Calculated properties

Crystal, Space group, System, Method, Remark, Result
YRu3AlSn, P63/mmc, +1.2% biaxial strain in the (0001) plane, MACE-MPA-0 (machine-learned potential), -, "total energy per atom referenced to zero strain 2.556 meV atom⁻¹; average in-plane normal stress (+ tensile, − compressive) 1.818 GPa"
Ca3CuN2O, P4/mmm, +2% uniaxial strain along [001], SevenNet-l3i5 (machine-learned potential), -, average volume per atom 16 Å^3/atom
SnTe3, P4/mmm, -, HSE06, doubtful: it includes the strain energy of another functional's geometry, ΔHf 0.0 eV atom⁻¹
Ga8As7Sb, I-42m, -, PBEsol, -, average volume per atom 23 Å^3/atom
MnFe3Pd3Ni, Pmm2, "+2.4% biaxial strain in the (001) plane, other dimensions held", PBEsol, -, "spin polarization near EF -56.46 %; maximum local spin moment 3.513 μB; total energy per atom referenced to zero strain 19.43 meV atom⁻¹; average in-plane normal stress (+ tensile, − compressive) 9.485 GPa"
arsenic pentachloride, P21/c, -, optPBE-vdW, -, calculated lowest direct bandgap 1.153 eV
PdAuIn4, P4/mmm, -, PET-OMat-S (machine-learned potential), -, c44 28.30 GPa; νH 0.306; polycrystalline P-wave velocity 3.164 km/s; polycrystalline shear wave velocity 1.673 km/s; Debye temperature from elastic wave velocities 194.1 K
Nb2PtCo3, R-3m, -, r²SCAN+rVV10, "doubtful: the average over energy may be far from the value at the Fermi level itself, and can even change the other way", DOS within ~0.2 eV of EF 1.378 states/eV per atom
SnSi2O6, C222, -, r²SCAN, -, calculated bandgap energy 4.0 eV
Nb2Sn3SSe9, P3m1, +1.5% biaxial strain in the (0001) plane, r²SCAN+rVV10, -, a-axis length 3.746 Å; lattice parameter c 30.57 Å; calculated density 5.744 g/cm3; average nearest-neighbor distance ⟨dNN⟩ 2.665 Å; minimum distance from Nb to its nearest neighbors 2.652 Å; maximum distance from Nb to its first-shell neighbors 2.653 Å
C6H8N2O2, P21/c, +2.4% biaxial strain in the (001) plane, r²SCAN+D3(BJ), -, hole effective mass mh* harmonically averaged over directions 2.982 m0
scheelite-type samarium arsenate, -, +1.6% biaxial strain in the (001) plane, PBEsol, -, "maximum local spin moment 4.973 μB; total energy per atom referenced to zero strain 4.750 meV atom⁻¹; average in-plane normal stress (+ tensile, − compressive) 3.806 GPa"